Calculated properties

| Formula | Symmetry | System | Theory | Remark | Result |
|---|---|---|---|---|---|
| tetragonal Pb3S2Se | #139 | - | DFT-PBE | - | V/N 28.1 Å³ per atom |
| rhombohedral ordered Cd0.5Zn0.5Te | #160 | neutral Te vacancy (next to 3 Cd and 1 Zn), 28-atom supercell, referenced to the pure elements | SevenNet-l3i5 (machine-learned potential) | - | defect formation energy 2.01 eV |
| monoclinic SiO2 | #5 | N-for-O substitution (site 3 of 8), x_N = 6.25% | DFT-PBE | - | unit-cell parameter a 7.708 Å; b-axis lattice constant 12.09 Å; lattice constant c 4.965 Å; ⟨d_NN⟩ (dopant site, 2-fold coordination) 1.702 Å; per-atom volume change ΔV/V_0 0.694 % |
| orthorhombic ordered Hf0.4Ti0.6N | #71 | (001) surface plane, t_film = 7.6 Å | DFT-PBE | doubtful: it includes the strain energy of another functional's geometry | E_surf 2.90 J/m^2 |
| In2GaAlAs4 | Pmm2 | Sn substituting for Ga, 1 in 4 | DFT (LDA) | - | unit-cell parameter a 4.151 Å; b-axis lattice constant 8.283 Å; lattice constant c 5.862 Å; ⟨d_NN⟩ (dopant site, 4-fold coordination) 2.649 Å; per-atom volume change ΔV/V_0 2.226 % |
| monoclinic NiPtTi2Si2 | #11 | (010) surface plane, t_film = 3.7 Å | DFT-PBEsol | - | E_surf 2.43 J/m^2 |
| rhombohedral TaAsCl | #160 | 2D slab, 2L | DFT (r2SCAN) | doubtful | vacuum work function 5.12 eV |
| alpha-MoB2 | #191 | O-for-B substitution, 1-in-16 replacement | DFT-PBEsol | - | ΔE_sub 1.26 eV |